HSE gives Ga substituting for Ge (Ga_Ge) in tetragonal Zn2GeO4 in I41/amd (1 in every 4 substituted) (remark: doubtful: it includes the strain energy of another functional's geometry) a substitution energy of 2.0 eV.
PET-OMAD-S (machine-learned potential) gives Sc substituting for Al (Sc_Al) (site 1 of 2) in monoclinic Al4InYN6 in Cm (1 in every 12 substituted) a substitution energy of -0.1 eV.
HSE predicts that Co substituting for Ru (Co_Ru) (site 2 of 2) in orthorhombic Ru2Si in Pnma (1 in every 16 substituted) (remark: doubtful: it includes the strain energy of another functional's geometry) has a substitution energy of 0.8 eV.
GGA-PBEsol predicts that B substituting for Si (B_Si) (site 1 of 4) in trigonal MoWSi4C6 in P3m1 (1 in every 16 substituted) has a substitution energy of 1.6 eV.
r²SCAN predicts that Pt substituting for Fe (Pt_Fe) in orthorhombic FeSc3C3 in Cmcm (1 in every 4 substituted) has a substitution energy of -0.2 eV.
OFR2 predicts that Mg substituting for Ru (Mg_Ru) (site 2 of 2) in nine-layer rhombohedral RuBaO3 (1 in every 6 substituted) (remark: doubtful: it includes the strain energy of another functional's geometry) has a substitution energy of -2.8 eV.
PET-MAD-S 1.6 (machine-learned potential) predicts that Al substituting for Si (Al_Si) (next to 4 Ir and 1 Si) in orthorhombic RhIr3La2Si4 in C222 (1 in every 12 substituted) has a substitution energy of 0.3 eV.
GGA-PBEsol predicts that Fe substituting for Cr (Fe_Cr) in orthorhombic Cr2EuAs2 in Immm (1 in every 16 substituted) has a substitution energy of -0.1 eV.
mBEEF predicts that Pd substituting for Pt (Pd_Pt) (next to 4 Pt and 8 Ti) in orthorhombic Pt3Ti5 in Cmmm (1 in every 12 substituted) (remark: doubtful: it includes the strain energy of another functional's geometry) has a substitution energy of 0.8 eV.
GGA-PBEsol gives S substituting for As in In4AsSb3 in P-1 (1 in 4) a substitution energy of -0.9 eV.
r2SCAN+rVV10 predicts that Bi substituting for Co (Bi_Co) (site 1 of 2) in tavorite-type CoLiSO4F (1 in every 4 substituted) has a substitution energy of 1.9 eV.
BEEF-vdW predicts that Co substituting for Fe (Co_Fe) (site 2 of 2) in tetragonal Al4Fe3Mn in P4/mmm (1 in every 12 substituted) (remark: doubtful: it includes the strain energy of another functional's geometry) has a substitution energy of -0.6 eV.
vdW-DF-cx gives Cd substituting for In in CsCl-type RhIn in Pm-3m (1 in 16) (remark: doubtful: it includes the strain energy of another functional's geometry) a substitution energy of 0.2 eV.
GGA-PBEsol predicts that Sr substituting for La (Sr_La) (next to 3 S and 3 Se) in rhombohedral La8AsSe4S3 in R-3m (1 in every 16 substituted) has a substitution energy of 0.2 eV.
MACE-MPA-0 (machine-learned potential) predicts that P substituting for S (P_S) (site 4 of 7) in orthorhombic Zn3Cd4S7 in Imm2 (1 in every 14 substituted) has a substitution energy of 1.5 eV.
r2SCAN+SOC gives Ag substituting for Pt (Ag_Pt) in orthorhombic Cu5Ni2Pt in Pbam (1 in every 4 substituted) (remark: doubtful: it includes the strain energy of another functional's geometry) a substitution energy of 1.0 eV.
GGA-PBEsol gives Hg substituting for Ag (Hg_Ag) in tetragonal SnAg2BeTe4 in I-42m (1 in every 8 substituted) a substitution energy of -0.1 eV.
r²SCAN gives Pb substituting for In (Pb_In) in orthorhombic InScYN3 in Pmmn (1 in every 8 substituted) a substitution energy of 2.4 eV.
GGA-PBEsol predicts that In substituting for Si (In_Si) in tetragonal Ag2BeSiTe4 in I-4 (1 in every 4 substituted) has a substitution energy of -0.2 eV.
MACE-MPA-0 (machine-learned potential) gives Pd substituting for Sn in chalcopyrite ZnSnP2 in I-42d (1 in 8) a substitution energy of 1.1 eV.
r²SCAN gives Hf substituting for La (Hf_La) in hexagonal PtLaAs in P-6m2 (1 in every 12 substituted) a substitution energy of 2.3 eV.
MACE-MPA-0 (machine-learned potential) gives In substituting for Nb in AlB2-type NbB2 in P6/mmm (1 in 8) a substitution energy of 5.2 eV.
r²SCAN gives Li substituting for Zn (Li_Zn) in tetragonal ZnPd5Nb in P4/mmm (1 in every 4 substituted) a substitution energy of 0.8 eV.
PET-OMat-S (machine-learned potential) predicts that Sb substituting for P (Sb_P) (site 6 of 8) in orthorhombic BaP10 in Cmc21 (1 in every 60 substituted) has a substitution energy of 0.9 eV.